Simulation summary

We ran PBE+D3(BJ) on Ga2SeS [C2/m] and found that its average interlayer distance d is 7.889 Å.
We ran PBEsol on Ga substituting for Mo in TaMoS2Te2 [P-6m2] (1 in 4) and found that its density of states within about 0.4 eV of the Fermi energy is 0.708 states/eV per atom.
We ran r²SCAN+rVV10 on a neutral In vacancy (site 4 of 4) in In4GaAs2Sb3 [Cm] (30-atom cell, from the pure elements) (remark: doubtful: it includes the strain energy of another functional's geometry) and found that its defect formation enthalpy ΔH_f is 2.44 eV.
We ran PBEsol on a neutral magnesium vacancy (V_Mg) in MgCdF4 [Cmmm] (+1.5% biaxial strain in the (010) plane ({110} in the parent tetragonal cell), 24-atom supercell) and found that its average outward relaxation of the first-neighbor shell around the defect is 0.267 Å and its largest displacement magnitude among host-lattice atoms is 0.311 Å.
When a neutral boron vacancy (V_B) (site 3 of 5) in GaB5As6 [Cm] (36-atom supercell, referenced to the pure elements) is calculated with PBE, the defect formation enthalpy ΔH_f is 0.88 eV.
We ran LDA on the (010) surface of TiMoSi2 [P-6m2] (t_film = 5.8 Å) and found that its WF is 4.02 eV.
When GaAlNAs [P3m1] is calculated with RPBE, the density of states within about 0.2 eV of the Fermi energy is 0.136 states/eV per atom.
We ran SevenNet-0 (machine-learned potential) on Nb2Mn [P-3m1] (remark: without LO-TO splitting) and found that its maximum zone-center phonon frequency (no LO-TO splitting) is 204 cm⁻¹.